First-principles data

compound & theory & Ga–C bond distance (reacting bond, first reactant) [angstrom] & Ga–C Mayer bond order in the first reactant (reacting bond) & Hirshfeld charge of Ga in the first reactant [e] & bond distance d(H–O) (reactant 2, reacting bond) [angstrom] & MBO of the reacting H–O bond in reactant 2 \\
\hline
the gas-phase protolysis Ga(CH3O)(CH3)2 + CH3OH → Ga(CH3O)2(CH3) + CH4 & ωB97X-D3(BJ) & 1.95 & 1.07 & 0.56 & 0.96 & 0.98 \\